First-principles data

Al6Re (space group Cmcm), 0.2 at.% excess Al by RPBE + transition-state theory with r²SCAN vibrations (remark: the same calculation in r2SCAN missed its lab check on diffusion in compounds; a lower path may exist; may not be converged with the cell's size) → Arrhenius activation energy of the a-axis net-transport diffusion coefficient (not the tracer one) of Re at 300 °C 4.01 eV, log₁₀(D<sub>a</sub> / cm² s⁻¹) for net Re transport at 100 °C (non-tracer) -56.4, log₁₀(D<sub>a</sub> / cm² s⁻¹) for net Re transport at 300 °C (non-tracer) -37.5, log₁₀(D<sub>a</sub> / cm² s⁻¹) for net Re transport at 400 °C (non-tracer) -32.3